Simulation summary

Crystal; Space group; Case; Functional; Remark; Quadrupole coupling eQVzz/h of ⁵⁵Mn [MHz]
wurtzite gallium nitride; P6_3mc; Al–Mn defect pair (Al_Ga–Mn_Ga), charge -1, spin 5/2, about C1 symmetry, nucleus: Mn with 4 N at 2.07 to 2.08 Å, part of the defect and with the most spin; PBEsol on HSE06 geometries; not checked against measurements; 2.00